First-principles data

compound	symmetry	case	method	remark	top zone-centre optical mode [cm-1]
In7PAs4Sb2	R3m	-	DFT (PBEsol)	without LO-TO splitting	296
ScIn2Te2S2	Cm	-	DFT (PBEsol)	without LO-TO splitting	265
VFe2Cu	I-4m2	-	r2SCAN meta-GGA	doubtful; without LO-TO splitting	292
BaTeSe2	P4mm	-2% biaxial strain in the (001) plane	DFT (PBEsol)	without LO-TO splitting	147
ordered GaSb0.75As0.25	P3m1	-	DFT (PBEsol)	without LO-TO splitting	246
ScAg	Cmcm	-	PET-OMAD-S (machine-learned potential)	without LO-TO splitting	202
Rb2PdHg2Cl8	C2/m	+1.5% shear strain between [010] and [001]	DFT (PBEsol)	without LO-TO splitting	341
InAl3As2Sb2	R3m	-	HSE06 hybrid DFT	without LO-TO splitting	368